First-principles data

According to harmonic transition-state theory on rev-vdW-DF2, CHCHCH(ads) → CHCCH(ads) + H(ads) on hexagonal MoSi2(10-11) (Si termination) (remark: this method missed its lab check on barriers) has a base-10 logarithm of the forward reaction rate constant in s⁻¹ at 200 °C of 1.7, a base-10 logarithm of the forward reaction rate constant in s⁻¹ at 300 °C of 3.8, a base-10 logarithm of the forward reaction rate constant in s⁻¹ at 400 °C of 5.2 and a log10 of the backward rate constant in site⁻¹ s⁻¹ at 300 °C and unit coverages of 4.5. At the harmonic transition-state theory on RPBE//rev-vdW-DF2 level, the reaction of adsorbed N,N'-diisopropylacetamidinate with adsorbed HCOOH to give adsorbed N,N'-diisopropylacetamidine and adsorbed HCOO on Cu(111) (HiPr-amd: N,N'-diisopropylacetamidine, iPr-amd: N,N'-diisopropylacetamidinate) shows a log10 of the forward rate constant in s⁻¹ at 200 °C, per site at unit coverages of 7.1, a log10 of the forward rate constant in s⁻¹ at 300 °C, per site at unit coverages of 7.8, a log10 of the forward rate constant in s⁻¹ at 400 °C, per site at unit coverages of 8.3 and a log10 of the backward rate constant in site⁻¹ s⁻¹ at 300 °C and unit coverages of 2.2. At the harmonic transition-state theory on rev-vdW-DF2 level, RuO4* → RuO3* + O* on Ru(0001) precovered with 5.9 NH/nm² (cell cross-section 1.02 nm^2) (remark: this method missed its lab check on clean surfaces' barriers; an adsorbed state may be short-lived; may be too fast, as any rise to the separated fragments isn't counted) shows a base-10 logarithm of the forward reaction rate constant in s⁻¹ at 200 °C of 12.4, a base-10 logarithm of the forward reaction rate constant in s⁻¹ at 300 °C of 12.4 and a base-10 logarithm of the forward reaction rate constant in s⁻¹ at 400 °C of 12.5. According to harmonic transition-state theory on RPBE//rev-vdW-DF2, CH3CHOH* dissociation to CH3COH* + H* at the (111) surface of rhodium has a base-10 logarithm of the forward reaction rate constant in s⁻¹ at 200 °C of 8.7, a base-10 logarithm of the forward reaction rate constant in s⁻¹ at 300 °C of 9.5, a base-10 logarithm of the forward reaction rate constant in s⁻¹ at 400 °C of 10.0 and a log10 of the backward rate constant in site⁻¹ s⁻¹ at 300 °C and unit coverages of 3.5. At the harmonic transition-state theory on r2SCAN+rVV10//rev-vdW-DF2 level, the fragmentation of Ru(CH3C(CH2)C(CH2)CH2)(CO)3 into Ru(CO)3 and CH3C(CH2)C(CH2)CH2 (all adsorbed) on the aluminum-terminated (100) facet of RuAl (remark: the same calculation in rev-vdW-DF2 missed its lab check on barriers) shows a base-10 logarithm of the forward reaction rate constant in s⁻¹ at 200 °C of 12.8, a base-10 logarithm of the forward reaction rate constant in s⁻¹ at 300 °C of 12.8, a base-10 logarithm of the forward reaction rate constant in s⁻¹ at 400 °C of 12.8 and a log10 of the backward rate constant in site⁻¹ s⁻¹ at 300 °C and unit coverages of 1.4. At the harmonic transition-state theory on r2SCAN+rVV10//rev-vdW-DF2 level, CH2CHCCH2* + O* → CH2CHCCH* + OH* on Mo(110) (remark: the same calculation in rev-vdW-DF2 missed its lab check on barriers; a lower path, on which other bonds change too, may exist) shows a log10 of the forward rate constant in s⁻¹ at 200 °C, per site at unit coverages of -2.3, a log10 of the forward rate constant in s⁻¹ at 300 °C, per site at unit coverages of 0.5, a log10 of the forward rate constant in s⁻¹ at 400 °C, per site at unit coverages of 2.4 and a log10 of the backward rate constant in site⁻¹ s⁻¹ at 300 °C and unit coverages of 3.5. At the harmonic transition-state theory on r2SCAN+rVV10//rev-vdW-DF2 level, the reaction Ti(N(CH3)2)* + H* → Ti* + HN(CH3)2* on Si-terminated C54-TiSi2(111) (remark: the same calculation in rev-vdW-DF2 missed its lab check on barriers; only an estimate, as no saddle converged) shows a log10 of the forward rate constant in s⁻¹ at 200 °C, per site at unit coverages of -1.4, a log10 of the forward rate constant in s⁻¹ at 300 °C, per site at unit coverages of 1.1, a log10 of the forward rate constant in s⁻¹ at 400 °C, per site at unit coverages of 2.9 and a log10 of the backward rate constant in site⁻¹ s⁻¹ at 300 °C and unit coverages of 8.7. According to harmonic transition-state theory on r2SCAN+rVV10//rev-vdW-DF2, surface decomposition of SiFI2* to SiFI* + I* on the Si termination of CoSi2(111) (remark: the same calculation in rev-vdW-DF2 missed its lab check on barriers) has a base-10 logarithm of the forward reaction rate constant in s⁻¹ at 200 °C of 13.0, a base-10 logarithm of the forward reaction rate constant in s⁻¹ at 300 °C of 12.9, a base-10 logarithm of the forward reaction rate constant in s⁻¹ at 400 °C of 12.8 and a log10 of the backward rate constant in site⁻¹ s⁻¹ at 300 °C and unit coverages of 8.3. According to harmonic transition-state theory on rev-vdW-DF2, CH2* dissociation to CH* + H* at the (211) surface of iridium (remark: this method missed its lab check on barriers) has a base-10 logarithm of the forward reaction rate constant in s⁻¹ at 200 °C of 8.3, a base-10 logarithm of the forward reaction rate constant in s⁻¹ at 300 °C of 9.0, a base-10 logarithm of the forward reaction rate constant in s⁻¹ at 400 °C of 9.6 and a log10 of the backward rate constant in site⁻¹ s⁻¹ at 300 °C and unit coverages of 5.1. According to harmonic transition-state theory on RPBE//rev-vdW-DF2, the reaction AlH(Cp)* → Al(Cp)* + H* on Al/Ir-terminated IrAl(110) (remark: DFT didn't follow the whole path) has a base-10 logarithm of the forward reaction rate constant in s⁻¹ at 200 °C of 5.9, a base-10 logarithm of the forward reaction rate constant in s⁻¹ at 300 °C of 7.1, a base-10 logarithm of the forward reaction rate constant in s⁻¹ at 400 °C of 8.0 and a log10 of the backward rate constant in site⁻¹ s⁻¹ at 300 °C and unit coverages of -4.4. According to harmonic transition-state theory on r2SCAN+rVV10//rev-vdW-DF2, the reaction Ni(Me-amd)* → Ni(CH3NC(CH3)NCH2)* + H* on Al/Ni-terminated NiAl(110) (Me-amd: N,N'-dimethylacetamidinate) (remark: the same calculation in rev-vdW-DF2 missed its lab check on barriers) has a base-10 logarithm of the forward reaction rate constant in s⁻¹ at 200 °C of 3.2, a base-10 logarithm of the forward reaction rate constant in s⁻¹ at 300 °C of 4.9, a base-10 logarithm of the forward reaction rate constant in s⁻¹ at 400 °C of 6.1 and a log10 of the backward rate constant in site⁻¹ s⁻¹ at 300 °C and unit coverages of 6.0. At the harmonic transition-state theory on RPBE//rev-vdW-DF2 level, the reaction CH2C(O)O* → CH2CO* + O* on Pt(111) shows a base-10 logarithm of the forward reaction rate constant in s⁻¹ at 200 °C of 3.6, a base-10 logarithm of the forward reaction rate constant in s⁻¹ at 300 °C of 5.3, a base-10 logarithm of the forward reaction rate constant in s⁻¹ at 400 °C of 6.5 and a log10 of the backward rate constant in site⁻¹ s⁻¹ at 300 °C and unit coverages of 4.1. At the harmonic transition-state theory on RPBE//rev-vdW-DF2 level, c-C5H5(a) → c-[CCHCHCHCH](a) + H(a) on Mo3Si(110) (Si-terminated) shows a base-10 logarithm of the forward reaction rate constant in s⁻¹ at 200 °C of 2.8, a base-10 logarithm of the forward reaction rate constant in s⁻¹ at 300 °C of 4.6, a base-10 logarithm of the forward reaction rate constant in s⁻¹ at 400 °C of 5.8 and a log10 of the backward rate constant in site⁻¹ s⁻¹ at 300 °C and unit coverages of 6.5. According to harmonic transition-state theory on rev-vdW-DF2, the reaction Ti(cyclo[CCHCHCHCH])* → Ti* + cyclo[CCHCHCHCH]* on Si-terminated TiSi(210) (axes b < c < a) (remark: this method missed its lab check on barriers) has a base-10 logarithm of the forward reaction rate constant in s⁻¹ at 200 °C of -5.1, a base-10 logarithm of the forward reaction rate constant in s⁻¹ at 300 °C of -2.0, a base-10 logarithm of the forward reaction rate constant in s⁻¹ at 400 °C of 0.2 and a log10 of the backward rate constant in site⁻¹ s⁻¹ at 300 °C and unit coverages of 9.4. At the harmonic transition-state theory on optB88-vdW//rev-vdW-DF2 level, CH3C(C)CH3* dissociation to CH3C(C)CH2* + H* at the (110) surface of tungsten (remark: the same calculation in rev-vdW-DF2 missed its lab check on barriers) shows a base-10 logarithm of the forward reaction rate constant in s⁻¹ at 200 °C of 7.6, a base-10 logarithm of the forward reaction rate constant in s⁻¹ at 300 °C of 8.5, a base-10 logarithm of the forward reaction rate constant in s⁻¹ at 400 °C of 9.1 and a log10 of the backward rate constant in site⁻¹ s⁻¹ at 300 °C and unit coverages of 3.2. According to harmonic transition-state theory on rev-vdW-DF2, surface decomposition of AlHBr* to AlH* + Br* on the Al termination of Al3Ta(110) (remark: this method missed its lab check on barriers) has a base-10 logarithm of the forward reaction rate constant in s⁻¹ at 200 °C of 7.9, a base-10 logarithm of the forward reaction rate constant in s⁻¹ at 300 °C of 8.7, a base-10 logarithm of the forward reaction rate constant in s⁻¹ at 400 °C of 9.3 and a log10 of the backward rate constant in site⁻¹ s⁻¹ at 300 °C and unit coverages of 11.6. At the harmonic transition-state theory on optB88-vdW//rev-vdW-DF2 level, the reaction Ti(HN(CH3)2)N* → TiN* + HN(CH3)2* on N/Ti-terminated TiN(100) (remark: the same calculation in rev-vdW-DF2 missed its lab check on barriers) shows a base-10 logarithm of the forward reaction rate constant in s⁻¹ at 200 °C of 4.4, a base-10 logarithm of the forward reaction rate constant in s⁻¹ at 300 °C of 5.8, a base-10 logarithm of the forward reaction rate constant in s⁻¹ at 400 °C of 6.7 and a log10 of the backward rate constant in site⁻¹ s⁻¹ at 300 °C and unit coverages of 9.0.